Calculated properties

According to DFT (PBEsol), monoclinic ordered Sn<sub>4</sub>BiAs<sub>0.5</sub>P<sub>1.5</sub> (Pm, no. 6) has an E<sub>form</sub> of -0.02 eV atom⁻¹.
At the r²SCAN+D3(BJ) level, the (110) surface of Pd5Zn6 (C2/m) (10.5 Å film) shows a specific surface energy of 1.71 J m-2.
According to DFT (r2SCAN), the point defect Zn<sub>Ga</sub> (next to 1 P and 3 Sb) in monoclinic Ga<sub>4</sub>Al<sub>2</sub>P<sub>3</sub>Sb<sub>3</sub> (Pm, no. 6) (1 in every 8 substituted) has a substitution energy E<sub>sub</sub> of 0.38 eV.
At the r²SCAN+D3(BJ) level, the neutral point defect Xe<sub>i</sub> in tetragonal Ac<sub>3</sub>O<sub>4</sub>I (P4/mmm, no. 123) (supercell size: 32 atoms, reference: pure elements) shows a defect formation energy of 4.44 eV.
According to hybrid DFT (HSE06), a (100)-oriented surface of orthorhombic tricobalt boride (Co<sub>3</sub>B) (Pnma, no. 62) (slab thickness = 10.2 Å) (remark: doubtful: it includes the strain energy of another functional's geometry) has a specific surface energy of 2.05 J m-2.
At the DFT (PBEsol) level, the (100) surface of Sr5Ca2 (C2/c) (9.1 Å film) (remark: doubtful) shows an electronic density of states near the Fermi level (within about 0.2 eV) of 1.525 states/eV per atom.
At the r²SCAN+rVV10 level, tetragonal Pd<sub>5</sub>AgZn<sub>4</sub> (110) (P4/mmm, no. 123) (slab thickness = 8.2 Å) shows a specific surface energy of 1.73 J m-2.
According to SOGGA, orthorhombic V<sub>6</sub>CuAg<sub>3</sub> (Amm2, no. 38) has an electronic density of states near the Fermi level (within about 0.4 eV) of 0.857 states/eV per atom.
At the SevenNet-l3i5 (machine-learned potential) level, LaCo2Ga5 (Immm) shows an average volume per atom of 17.1 Å³ per atom.
According to DFT (r2SCAN), hexagonal TiCoGe (10-10) (P6<sub>3</sub>mc, no. 186) (slab thickness = 6.9 Å) has a mean nearest-neighbour (NN) spacing of 2.386 angstrom, a film thickness (nucleus to nucleus) of 5.752 angstrom and a shortest interatomic contact of 2.334 angstrom.
At the SevenNet-0 (machine-learned potential) level, the neutral point defect Mg<sub>Pd</sub> in hexagonal Mg<sub>3</sub>Pd<sub>2</sub>AuGa<sub>3</sub> (P-62m, no. 189) (supercell size: 27 atoms, reference: pure elements) shows a defect formation energy of 1.48 eV.
According to DFT (PBEsol), orthorhombic ordered Sn<sub>0.25</sub>Ge<sub>0.75</sub> (110) (Pmm2, no. 25) (H-passivated thin film, t = 10.6 Å) has an electron affinity of 3.69 eV.
At the MACE-MPA-0+D3(BJ) (machine-learned potential) level, a neutral P interstitial in In5GaP6 (C222) (24-atom cell, from the pure elements) shows a defect formation energy of 2.46 eV.
According to DFT (r2SCAN), the neutral point defect Fe<sub>Mn</sub> in tetragonal FeMnAl<sub>2</sub> (P4/mmm, no. 123) (supercell of 32 atoms) (remark: doubtful) has a mean radial shift ⟨Δr⟩ of the defect's first neighbours (negative if inward) of -0.033 angstrom and a largest displacement magnitude among host-lattice atoms of 0.083 angstrom.
According to DFT (r2SCAN), trigonal Ta<sub>2</sub>Ti<sub>2</sub>Cu<sub>3</sub> (P3m1, no. 156) has an average volume per atom of 14.7 Å³ per atom.
According to r²SCAN+SOC, the neutral point defect V<sub>C</sub> (site 2 of 4) in monoclinic NbTi<sub>5</sub>C<sub>6</sub> (P2/m, no. 10) (supercell of 24 atoms) has an electronic density of states near the Fermi level (within about 0.4 eV) of 0.250 states/eV per atom.
According to HSE06+D3(BJ), monoclinic HfV<sub>2</sub>SnS<sub>8</sub> (Pm, no. 6) (remark: doubtful: it includes the strain energy of another functional's geometry) has an E<sub>form</sub> of -1.12 eV atom⁻¹.
According to hybrid DFT (HSE06), orthorhombic CsCaHClF (Pmmm, no. 47) has a mass density of 3.112 g/cm^3, a mean nearest-neighbour (NN) spacing of 2.610 angstrom, an average nearest-neighbor distance around F (CN = 2) of 2.259 angstrom and an average nearest-neighbor distance around Cl (CN = 2) of 2.764 angstrom.
According to DFT (r2SCAN), the point defect Ir<sub>Pt</sub> (site 3 of 3) in rhombohedral Th<sub>3</sub>Pt<sub>4</sub> (R-3, no. 148) (12.5% Ir-doped) has a unit-cell edge length a of 13.77 angstrom, a cell length c of 5.784 angstrom, an average bond length at the dopant site (10 nearest neighbors) of 3.070 angstrom and a relative change in volume per atom of -0.565 %.
According to DFT (r2SCAN), the point defect Mo<sub>Hf</sub> in cubic HfPdCuGa (F-43m, no. 216) (1 in every 8 substituted) has a substitution energy E<sub>sub</sub> of 2.27 eV.
According to DFT (LDA), tetragonal TaPd<sub>2</sub>Cu (100) (I4/mmm, no. 139) (slab thickness = 7.7 Å) has an electronic density of states near the Fermi level (within about 0.2 eV) of 0.773 states/eV per atom.
According to HISS+SOC, monoclinic NiAuZn<sub>3</sub> (010) (P2<sub>1</sub>/m, no. 11) (slab thickness = 7.3 Å) has an electronic density of states near the Fermi level (within about 0.2 eV) of 0.293 states/eV per atom.
According to DFT (PBEsol), Ni substituting for Co in Ti3CoZn2 (P4/mmm) (1 in 4) (remark: doubtful: two programs disagree under PBEsol) has a largest local spin magnetic moment μ<sub>spin</sub> of 0.073 μ_B.
According to HSEsol+SOC, tetragonal MgAuZn<sub>2</sub> (100) (I-4m2, no. 119) (slab thickness = 10.1 Å) has a theoretical E<sub>gap</sub> of 0.00 eV.